Computed values

optB88-vdW//r2SCAN+rVV10 run on TiN (100), bare, reaction Co(CO)3(NO) → O* + C3CoNO3* at a full inhibitor layer of aniline (bound by aniline → C6H6N* + ½ H2; 4.5 per nm²), slab cell with a surface area of 1.78 nm² (remark: not checked against measurements) finished: ETS relative to the separated reactants = 1.81 eV, transition-state energy relative to the adsorbed state = 2.19 eV, ΔETS, inhibited minus uninhibited surface, each at its best site = 3.45 eV, final-state energy with products adsorbed, relative to reactants at infinite separation = 0.01 eV
rev-vdW-DF2//r2SCAN+rVV10 run on bare W(110) surface, reaction MoO2Br2 → MoO2Br* + Br* at a full inhibitor layer of bis(dimethylamino)dimethylsilane (bound by SiMe2(NMe2)2 → SiC4H12N* + C2H6N*; 1.3 per nm²), slab cell with a surface area of 1.48 nm² (remark: not checked against measurements; a lower path may exist; from a constrained structure, not a true saddle; the inhibitors move aside, over an unknown barrier; the top may be a constrained point on the way into the layer) finished: ETS relative to the separated reactants = -0.39 eV, ΔETS, inhibited minus uninhibited surface, each at its best site = 4.64 eV
HSE06-D3(BJ)//r2SCAN+rVV10 run on model of the native oxide film on cobalt, wurtzite CoO(0001) with bridging OH at a surface density of 5.7 nm⁻², reaction C3H9Si* + H2O → C3H10OSi + H* at a full inhibitor layer of (dimethylamino)trimethylsilane (bound by SiMe3(NMe2) + H* → SiC3H9* + C2H7N; 2.8 per nm²), slab cell with a surface area of 1.40 nm² (remark: r2SCAN+rVV10 missed its lab check on layers' densities and losses; a higher saddle may lie on the way; a lower path may exist; the saddle covers only part of the step) finished: ETS relative to the separated reactants = 0.87 eV
optB88-vdW//r2SCAN+rVV10 run on amorphous WO3 with 4.1 OH per nm² (a model of tungsten's native oxide), reaction MoCl5 → MoCl4* + Cl* at a full inhibitor layer of acetic acid (bound by AcOH + OH* → C2H3O2* + H2O; 3.4 per nm²), 1.46 nm² cell (remark: not checked against measurements; one patch of a glass that a learned potential made) finished: ETS relative to the separated reactants = -0.73 eV, transition-state energy relative to the adsorbed state = 0.49 eV, ΔETS, inhibited minus uninhibited surface, each at its best site = 0.08 eV, final-state energy with products adsorbed, relative to reactants at infinite separation = -1.46 eV
r2SCAN+rVV10 run on hydroxylated (0001) surface of wurtzite ZnO with 5.6 bridging OH groups per nm², reaction Ru(dmbd)(CO)3 → Ru(dmbd)(CO)2* + CO (Ru(dmbd)(CO)3 = tricarbonyl(2,3-dimethylbutadiene)ruthenium), slab cell with a surface area of 1.08 nm² (remark: this method missed its lab check on barriers; the polar slab has an unscreened field) finished: ETS relative to the separated reactants = 0.48 eV
r2SCAN+rVV10 run on amorphous Al2O3 with 7.2 OH/nm², reaction O-H* + MoO2(acac)2 → O-MoO2(acac)* + Hacac (MoO2(acac)2 = bis(acetylacetonato)dioxomolybdenum) at a full inhibitor layer of aniline (bound by aniline + OH* → C6H6N* + H2O; 4.5 per nm²), slab cell with a surface area of 1.11 nm² (remark: not checked against measurements; a surface atom is drawn up, over an unknown barrier; from a constrained structure, not a true saddle; one patch of a glass that a learned potential made; the slab has a lower form) finished: ETS relative to the separated reactants = 4.25 eV
optB88-vdW//r2SCAN+rVV10 run on aminated monoclinic HfO2(001) surface with 3.8 NH2 and 3.8 OH groups per nm² (all in bridging sites), reaction O-H* + HfCl4 → O-HfCl3* + HCl at a full inhibitor layer of aniline (bound by aniline + NH2* → C6H6N* + NH3; 3.8 per nm²), slab cell with a surface area of 1.06 nm² (remark: not checked against measurements; from a constrained structure, not a true saddle; the slab has a lower form; the true top may be higher) finished: ETS relative to the separated reactants = 1.44 eV, transition-state energy relative to the adsorbed state = 2.15 eV, ΔETS, inhibited minus uninhibited surface, each at its best site = 2.48 eV
r2SCAN+rVV10 run on hydroxylated hexagonal La2O3(0001) (10.0 OH/nm²), reaction O-H* + HfCl4 → O-HfCl3* + HCl at a full inhibitor layer of butanethiol (bound by BuSH + OH* → C4H9S* + H2O; 5.8 per nm²), slab cell with a surface area of 1.20 nm² (remark: not checked against measurements; a higher saddle may lie on the way; from a constrained structure, not a true saddle; other bonds change too; the slab has a lower form; the surface has many forms, and lower ones may exist) finished: ETS relative to the separated reactants = 1.65 eV, transition-state energy relative to the adsorbed state = 2.00 eV, ΔETS, inhibited minus uninhibited surface, each at its best site = 4.13 eV
HSE06-D3(BJ)//r2SCAN+rVV10 run on amorphous SiO2 with 4.1 OH/nm², reaction [C8H18O3P]* + Ru(tmm)(CO)3 → [C8H18O3P]Ru(tmm)(CO)2* + CO (Ru(tmm)(CO)3 = tricarbonyl(trimethylenemethane)ruthenium) at a full inhibitor layer of octylphosphonic acid (bound by OctPO3H2 + OH* → PC8H18O3* + H2O; 4.1 per nm²), less one molecule per cell,, slab cell with a surface area of 1.45 nm² (remark: not checked against measurements; an unconfirmed saddle; one patch of a glass that a learned potential made; the reference layer relaxed to a lower form; the slab has a lower form) finished: ETS relative to the separated reactants = 1.74 eV, transition-state energy relative to the adsorbed state = 2.28 eV
rev-vdW-DF2//r2SCAN+rVV10 run on bare Co(0001), reaction MoCl5 → MoCl4* + Cl* at a full inhibitor layer of butanethiol (bound by BuSH → C4H9S* + ½ H2; 6.1 per nm²), 1.47 nm² cell (remark: not checked against measurements; a surface atom is drawn up, over an unknown barrier; from a constrained structure, not a true saddle) finished: ETS relative to the separated reactants = 2.34 eV
optB88-vdW//r2SCAN+rVV10 run on bare Cu(110), reaction Ru(tmm)(CO)3 → C7H5O3Ru* + H* (by C-H scission; Ru(tmm)(CO)3 = tricarbonyl(trimethylenemethane)ruthenium), 1.08 nm² cell (remark: r2SCAN+rVV10 missed its lab check on barriers; a higher saddle may lie on the way) finished: ETS relative to the separated reactants = -0.90 eV
r2SCAN+rVV10 run on bare Ru(0001) surface, reaction Hf(MeCp)2Me2 → Hf(MeCp)Me2* + MeCp* (Hf(MeCp)2Me2 = dimethylbis(methylcyclopentadienyl)hafnium) at a full inhibitor layer of aniline (bound by aniline → C6H6N* + ½ H2; 1.9 per nm²), less one molecule per cell,, slab cell with a surface area of 1.57 nm² (remark: not checked against measurements; from a constrained structure, not a true saddle; other bonds change too) finished: ETS relative to the separated reactants = -1.98 eV, ΔETS, inhibited minus uninhibited surface, each at its best site = 0.95 eV
r2SCAN+rVV10 run on bare Mo(110) surface, reaction C4H10O3P* + H2 → BuPO3H2 + H* at a full inhibitor layer of butylphosphonic acid (bound by BuPO3H2 → PC4H10O3* + ½ H2; 5.9 per nm²), slab cell with a surface area of 1.54 nm² (remark: this method missed its lab check on layers' densities and losses; a higher saddle may lie on the way; a lower path may exist; other bonds change too) finished: ETS relative to the separated reactants = 1.08 eV, largest barrier from any local minimum along the path = 1.59 eV
ωB97M-V//r2SCAN+rVV10 run on β-Si3N4(0001) with 6.0 OH and 6.0 NH per nm², carrying the product of O-H* + Mo(NtBu)2(NMe2)2 → O-Mo(NtBu)2(NMe2)* + HNMe2, reaction Mo(NtBu)2(NMe2)* + H2 → MoH(NtBu)2* + HNMe2, 1.50 nm² cell (remark: not checked against measurements; the precursor's own reaction is doubtful; the reference surface relaxed to a lower form; the slab has a lower form) finished: ETS relative to the separated reactants = 1.48 eV, final-state energy with products adsorbed, relative to reactants at infinite separation = -0.35 eV, reaction energy from the separated reactants to the separated products = 0.72 eV, energy required to desorb the gaseous product = 1.08 eV
r2SCAN+rVV10 run on bare Pt(111) surface, reaction Hf(NMe2)4 → C8H23HfN4* + H* (by C-H scission; Hf(NMe2)4 = tetrakis(dimethylamido)hafnium) at a full inhibitor layer of pyridine (bound by pyridine → C5H4N* + ½ H2; 4.2 per nm²), less one molecule per cell,, slab cell with a surface area of 1.67 nm² (remark: not checked against measurements) finished: ETS relative to the separated reactants = -0.03 eV, transition-state energy relative to the adsorbed state = 0.95 eV, ΔETS, inhibited minus uninhibited surface, each at its best site = 3.49 eV, final-state energy with products adsorbed, relative to reactants at infinite separation = -0.84 eV
r2SCAN+rVV10 run on bare Ta(110) surface, reaction HfCl4 → HfCl3* + Cl* at a full inhibitor layer of aniline (bound by aniline → C6H6N* + ½ H2; 2.4 per nm²), less one molecule per cell,, slab cell with a surface area of 1.23 nm² (remark: not checked against measurements) finished: ETS relative to the separated reactants = -2.99 eV, transition-state energy relative to the adsorbed state = 0.51 eV, ΔETS, inhibited minus uninhibited surface, each at its best site = 0.44 eV, final-state energy with products adsorbed, relative to reactants at infinite separation = -3.02 eV